Simulation summary

1. anatase HfO₂, holes: HSE06 + spin-orbit coupling Seebeck coefficient (1e+18 cm⁻³ doping, 900 K) 874 μV K⁻¹, Seebeck coefficient (1e+19 cm⁻³ doping, 900 K) 675 μV K⁻¹, Seebeck coefficient (1e+20 cm⁻³ doping, 900 K) 477 μV K⁻¹, Seebeck coefficient (1e+21 cm⁻³ doping, 900 K) 282 μV K⁻¹
2. BaPd(IO₃)₄ (P1, #1), holes: r2SCAN + spin-orbit coupling (remark: The holes are so heavy that they may hop rather than move in bands, which the calculation assumes) Seebeck coefficient (1e+18 cm⁻³ doping, 900 K) 811 μV K⁻¹, Seebeck coefficient (1e+19 cm⁻³ doping, 900 K) 612 μV K⁻¹, Seebeck coefficient (1e+20 cm⁻³ doping, 900 K) 414 μV K⁻¹, Seebeck coefficient (1e+21 cm⁻³ doping, 900 K) 210 μV K⁻¹
3. CdSiN₂ (I4̄2d, #122), holes: r2SCAN + spin-orbit coupling Seebeck coefficient (1e+18 cm⁻³ doping, 900 K) 824 μV K⁻¹, Seebeck coefficient (1e+19 cm⁻³ doping, 900 K) 626 μV K⁻¹, Seebeck coefficient (1e+20 cm⁻³ doping, 900 K) 428 μV K⁻¹, Seebeck coefficient (1e+21 cm⁻³ doping, 900 K) 240 μV K⁻¹
4. C16H16CdO10S (C2), electrons: HSE06 + spin-orbit coupling (remark: The electrons are so heavy that they may hop rather than move in bands, which the calculation assumes) Seebeck coefficient (1e+18 cm⁻³ doping, 900 K) -744 μV K⁻¹, Seebeck coefficient (1e+19 cm⁻³ doping, 900 K) -545 μV K⁻¹, Seebeck coefficient (1e+20 cm⁻³ doping, 900 K) -346 μV K⁻¹, Seebeck coefficient (1e+21 cm⁻³ doping, 900 K) -134 μV K⁻¹
5. Mg₂(PO₄)Cl (Pna2₁, #33), holes: HSE06 + spin-orbit coupling (remark: The holes are so heavy that they may hop rather than move in bands, which the calculation assumes) Seebeck coefficient (1e+18 cm⁻³ doping, 900 K) 894 μV K⁻¹, Seebeck coefficient (1e+19 cm⁻³ doping, 900 K) 696 μV K⁻¹, Seebeck coefficient (1e+20 cm⁻³ doping, 900 K) 497 μV K⁻¹, Seebeck coefficient (1e+21 cm⁻³ doping, 900 K) 297 μV K⁻¹
6. Ba₂Ag₂HfSe₅ (C2/m, #12), conduction-band electrons: HSE06 + spin-orbit coupling Seebeck coefficient (1e+18 cm⁻³ doping, 900 K) -508 μV K⁻¹, Seebeck coefficient (1e+19 cm⁻³ doping, 900 K) -390 μV K⁻¹, Seebeck coefficient (1e+20 cm⁻³ doping, 900 K) -200 μV K⁻¹, Seebeck coefficient (1e+21 cm⁻³ doping, 900 K) -44 μV K⁻¹
7. Cu2CdGeSeS3 (Cm), holes: HSE06 + spin-orbit coupling Seebeck coefficient (1e+18 cm⁻³ doping, 900 K) 734 μV K⁻¹, Seebeck coefficient (1e+19 cm⁻³ doping, 900 K) 536 μV K⁻¹, Seebeck coefficient (1e+20 cm⁻³ doping, 900 K) 340 μV K⁻¹, Seebeck coefficient (1e+21 cm⁻³ doping, 900 K) 163 μV K⁻¹
8. Rb₃(B₁₂H₁₂)Cl (R3̄m, #166), conduction-band electrons: HSE06 + spin-orbit coupling Seebeck coefficient (1e+18 cm⁻³ doping, 900 K) -536 μV K⁻¹, Seebeck coefficient (1e+19 cm⁻³ doping, 900 K) -339 μV K⁻¹, Seebeck coefficient (1e+20 cm⁻³ doping, 900 K) -160 μV K⁻¹
9. ordered Mg₀.₅Zn₀.₅SiAs₂ (I4̄, #82), conduction-band electrons: r2SCAN + spin-orbit coupling Seebeck coefficient (1e+18 cm⁻³ doping, 900 K) -641 μV K⁻¹, Seebeck coefficient (1e+19 cm⁻³ doping, 900 K) -445 μV K⁻¹, Seebeck coefficient (1e+20 cm⁻³ doping, 900 K) -260 μV K⁻¹, Seebeck coefficient (1e+21 cm⁻³ doping, 900 K) -112 μV K⁻¹
10. BaMg₂Sb₂ (P3̄m1, #164), conduction-band electrons: HSE06 + spin-orbit coupling Seebeck coefficient (1e+18 cm⁻³ doping, 900 K) -652 μV K⁻¹, Seebeck coefficient (1e+19 cm⁻³ doping, 900 K) -460 μV K⁻¹, Seebeck coefficient (1e+20 cm⁻³ doping, 900 K) -266 μV K⁻¹, Seebeck coefficient (1e+21 cm⁻³ doping, 900 K) -97 μV K⁻¹
11. Cu2HgGeSe3S (Cm), electrons: HSE06 + spin-orbit coupling Seebeck coefficient (1e+18 cm⁻³ doping, 900 K) -293 μV K⁻¹, Seebeck coefficient (1e+19 cm⁻³ doping, 900 K) -179 μV K⁻¹, Seebeck coefficient (1e+20 cm⁻³ doping, 900 K) -105 μV K⁻¹
12. Ba3Sc2O5S (P4/mmm), electrons: r2SCAN + spin-orbit coupling Seebeck coefficient (1e+18 cm⁻³ doping, 900 K) -613 μV K⁻¹, Seebeck coefficient (1e+19 cm⁻³ doping, 900 K) -416 μV K⁻¹, Seebeck coefficient (1e+20 cm⁻³ doping, 900 K) -229 μV K⁻¹, Seebeck coefficient (1e+21 cm⁻³ doping, 900 K) -83 μV K⁻¹
13. Ba3YIrO6 (R-3c), electrons: HSE06 + spin-orbit coupling Seebeck coefficient (1e+18 cm⁻³ doping, 900 K) -764 μV K⁻¹, Seebeck coefficient (1e+19 cm⁻³ doping, 900 K) -565 μV K⁻¹, Seebeck coefficient (1e+20 cm⁻³ doping, 900 K) -368 μV K⁻¹, Seebeck coefficient (1e+21 cm⁻³ doping, 900 K) -176 μV K⁻¹
14. Sr₃P₃N₇ (P2/c, #13), conduction-band electrons: HSE06 + spin-orbit coupling Seebeck coefficient (1e+18 cm⁻³ doping, 900 K) -763 μV K⁻¹, Seebeck coefficient (1e+19 cm⁻³ doping, 900 K) -565 μV K⁻¹, Seebeck coefficient (1e+20 cm⁻³ doping, 900 K) -366 μV K⁻¹, Seebeck coefficient (1e+21 cm⁻³ doping, 900 K) -169 μV K⁻¹
15. grumiplucite (Bi2HgS4) (C2/m), holes: r2SCAN + spin-orbit coupling (remark: The undoped crystal's own electrons and holes change the coefficient by 10 μV/K or more up to 10¹⁸ per cm³ at 900 K, and the second set's often at heavier doping and lower temperature too. Those values hang on the gap, and on giving electrons and holes the same relaxation time. r2SCAN usually makes a gap too narrow. HSE06 gives these bands a gap of 1.35 eV) Seebeck coefficient (1e+18 cm⁻³ doping, 900 K) 582 μV K⁻¹, Seebeck coefficient (1e+19 cm⁻³ doping, 900 K) 537 μV K⁻¹, Seebeck coefficient (1e+20 cm⁻³ doping, 900 K) 347 μV K⁻¹, Seebeck coefficient (1e+21 cm⁻³ doping, 900 K) 184 μV K⁻¹
16. TaCoSi (Pnma, #62), holes: HSE06 + spin-orbit coupling Seebeck coefficient (1e+18 cm⁻³ doping, 900 K) -1 μV K⁻¹, Seebeck coefficient (1e+19 cm⁻³ doping, 900 K) -1 μV K⁻¹, Seebeck coefficient (1e+20 cm⁻³ doping, 900 K) 1 μV K⁻¹, Seebeck coefficient (1e+21 cm⁻³ doping, 900 K) 14 μV K⁻¹
17. ordered Mg₀.₅Hg₀.₅Se₀.₅S₀.₅ (R3m, #160), conduction-band electrons: HSE06 + spin-orbit coupling Seebeck coefficient (1e+18 cm⁻³ doping, 900 K) -379 μV K⁻¹, Seebeck coefficient (1e+19 cm⁻³ doping, 900 K) -194 μV K⁻¹, Seebeck coefficient (1e+20 cm⁻³ doping, 900 K) -68 μV K⁻¹
18. Ca₄(CN₂)N₂ (Pnma, #62), holes: HSE06 + spin-orbit coupling Seebeck coefficient (1e+18 cm⁻³ doping, 900 K) 794 μV K⁻¹, Seebeck coefficient (1e+19 cm⁻³ doping, 900 K) 595 μV K⁻¹, Seebeck coefficient (1e+20 cm⁻³ doping, 900 K) 397 μV K⁻¹, Seebeck coefficient (1e+21 cm⁻³ doping, 900 K) 199 μV K⁻¹
19. Ca2InNbO6 (P21/c), electrons: HSE06 + spin-orbit coupling Seebeck coefficient (1e+18 cm⁻³ doping, 900 K) -713 μV K⁻¹, Seebeck coefficient (1e+19 cm⁻³ doping, 900 K) -515 μV K⁻¹, Seebeck coefficient (1e+20 cm⁻³ doping, 900 K) -321 μV K⁻¹, Seebeck coefficient (1e+21 cm⁻³ doping, 900 K) -146 μV K⁻¹
20. Ba₂(C₃O₃N₃)(OCN) (P1̄, #2), holes: r2SCAN + spin-orbit coupling (remark: The holes are so heavy that they may hop rather than move in bands, which the calculation assumes) Seebeck coefficient (1e+18 cm⁻³ doping, 900 K) 835 μV K⁻¹, Seebeck coefficient (1e+19 cm⁻³ doping, 900 K) 637 μV K⁻¹, Seebeck coefficient (1e+20 cm⁻³ doping, 900 K) 439 μV K⁻¹, Seebeck coefficient (1e+21 cm⁻³ doping, 900 K) 241 μV K⁻¹
21. BiGaTeO₆ (P312, #149), holes: r2SCAN + spin-orbit coupling Seebeck coefficient (1e+18 cm⁻³ doping, 900 K) 666 μV K⁻¹, Seebeck coefficient (1e+19 cm⁻³ doping, 900 K) 469 μV K⁻¹, Seebeck coefficient (1e+20 cm⁻³ doping, 900 K) 278 μV K⁻¹, Seebeck coefficient (1e+21 cm⁻³ doping, 900 K) 134 μV K⁻¹
22. Cd₄BeTe₅ (I4̄, #82), conduction-band electrons: HSE06 + spin-orbit coupling Seebeck coefficient (1e+18 cm⁻³ doping, 900 K) -374 μV K⁻¹, Seebeck coefficient (1e+19 cm⁻³ doping, 900 K) -190 μV K⁻¹, Seebeck coefficient (1e+20 cm⁻³ doping, 900 K) -74 μV K⁻¹
23. Sr₂Al₂O₅ (Ima2, #46), conduction-band electrons: r2SCAN + spin-orbit coupling Seebeck coefficient (1e+18 cm⁻³ doping, 900 K) -549 μV K⁻¹, Seebeck coefficient (1e+19 cm⁻³ doping, 900 K) -352 μV K⁻¹, Seebeck coefficient (1e+20 cm⁻³ doping, 900 K) -168 μV K⁻¹
24. Tl₄V₂O₇ (P3̄m1, #164), holes: r2SCAN + spin-orbit coupling Seebeck coefficient (1e+18 cm⁻³ doping, 900 K) 664 μV K⁻¹, Seebeck coefficient (1e+19 cm⁻³ doping, 900 K) 467 μV K⁻¹, Seebeck coefficient (1e+20 cm⁻³ doping, 900 K) 281 μV K⁻¹, Seebeck coefficient (1e+21 cm⁻³ doping, 900 K) 135 μV K⁻¹
25. CsSmO₂ (P6₃/mmc, #194), conduction-band electrons: HSE06 hybrid DFT Seebeck coefficient (1e+18 cm⁻³ doping, 900 K) -658 μV K⁻¹, Seebeck coefficient (1e+19 cm⁻³ doping, 900 K) -460 μV K⁻¹, Seebeck coefficient (1e+20 cm⁻³ doping, 900 K) -266 μV K⁻¹, Seebeck coefficient (1e+21 cm⁻³ doping, 900 K) -99 μV K⁻¹
26. CsAuSe3 (C2/c), holes: HSE06 + spin-orbit coupling Seebeck coefficient (1e+18 cm⁻³ doping, 900 K) 701 μV K⁻¹, Seebeck coefficient (1e+19 cm⁻³ doping, 900 K) 503 μV K⁻¹, Seebeck coefficient (1e+20 cm⁻³ doping, 900 K) 310 μV K⁻¹, Seebeck coefficient (1e+21 cm⁻³ doping, 900 K) 144 μV K⁻¹
27. Sr₃Ta₆Si₄O₂₆ (P6̄2m, #189), holes: r2SCAN + spin-orbit coupling (remark: The holes are so heavy that they may hop rather than move in bands, which the calculation assumes) Seebeck coefficient (1e+18 cm⁻³ doping, 900 K) 838 μV K⁻¹, Seebeck coefficient (1e+19 cm⁻³ doping, 900 K) 639 μV K⁻¹, Seebeck coefficient (1e+20 cm⁻³ doping, 900 K) 441 μV K⁻¹, Seebeck coefficient (1e+21 cm⁻³ doping, 900 K) 242 μV K⁻¹
28. Ca₃B₂S₆ (C2/c, #15), conduction-band electrons: HSE06 + spin-orbit coupling Seebeck coefficient (1e+18 cm⁻³ doping, 900 K) -753 μV K⁻¹, Seebeck coefficient (1e+19 cm⁻³ doping, 900 K) -554 μV K⁻¹, Seebeck coefficient (1e+20 cm⁻³ doping, 900 K) -356 μV K⁻¹, Seebeck coefficient (1e+21 cm⁻³ doping, 900 K) -161 μV K⁻¹
29. ordered Ga₀.₅Al₀.₅O (R3̄m, #166), holes: r2SCAN + spin-orbit coupling (remark: The undoped crystal's own electrons and holes change the coefficient by 10 μV/K or more up to 10¹⁹ per cm³ at 300 K, up to 10²⁰ at 600 K and up to 10²⁰ at 900 K, and the second set's often at heavier doping and lower temperature too. Those values hang on the overlap, and on giving electrons and holes the same relaxation time. r2SCAN can close a real gap. HSE06 gives these bands a gap of 0.08 eV) Seebeck coefficient (1e+18 cm⁻³ doping, 900 K) 34 μV K⁻¹, Seebeck coefficient (1e+19 cm⁻³ doping, 900 K) 38 μV K⁻¹, Seebeck coefficient (1e+20 cm⁻³ doping, 900 K) 61 μV K⁻¹
30. Rb3ZnH5 (I4/mcm), electrons: HSE06 + spin-orbit coupling Seebeck coefficient (1e+18 cm⁻³ doping, 900 K) -703 μV K⁻¹, Seebeck coefficient (1e+19 cm⁻³ doping, 900 K) -504 μV K⁻¹, Seebeck coefficient (1e+20 cm⁻³ doping, 900 K) -309 μV K⁻¹, Seebeck coefficient (1e+21 cm⁻³ doping, 900 K) -130 μV K⁻¹
31. Heusler Ru2TiSn (Fm-3m), holes: HSE06 + spin-orbit coupling Seebeck coefficient (1e+18 cm⁻³ doping, 900 K) 274 μV K⁻¹, Seebeck coefficient (1e+19 cm⁻³ doping, 900 K) 312 μV K⁻¹, Seebeck coefficient (1e+20 cm⁻³ doping, 900 K) 168 μV K⁻¹
32. Mg2HgS3 (Fdd2), electrons: r2SCAN + spin-orbit coupling Seebeck coefficient (1e+18 cm⁻³ doping, 900 K) -473 μV K⁻¹, Seebeck coefficient (1e+19 cm⁻³ doping, 900 K) -279 μV K⁻¹, Seebeck coefficient (1e+20 cm⁻³ doping, 900 K) -114 μV K⁻¹